First-principles data

compound & symmetry & case & method & remark & result \\
\hline
PdNi3Si4 & Pm, #6 & (001) plane strained biaxially by +3%, remaining dimensions unchanged & DFT-LDA & - & mean distance to the nearest neighbour 2.315 Å; shortest distance from Si to its first shell of neighbours 2.254 Å; longest distance from Si to its first shell of neighbours 2.855 Å \\
InGaAl2S5O & P1 & -1.5% biaxial strain in the (001) plane & r2SCAN meta-GGA & doubtful & electron effective mass 0.61 m_e \\